crystal	space group	method	result
Tl2InI5	Cm	r²SCAN+rVV10	dNN(In–I) 2.74 Å; dNN(Tl–I) 3.38 Å
La2IrIn8	P4/mmm, #123	DFT (r2SCAN)	400–700 nm absorption cross section per volume of a sphere in water in the small-particle limit 18 μm²/μm³; 700–1350 nm absorption cross section per volume of a sphere in water in the small-particle limit 4.4 μm²/μm³